Computed values

Formula & Symmetry & Theory & Volume per atom [Å³/atom] \\
\hline
Ca23HgSb8(BO3)8 & P3 & r²SCANh & 18.3 \\
monoclinic AuHf30SbC15TeBr28 & Cm, #8 & DFT (r2SCAN) & 26.2 \\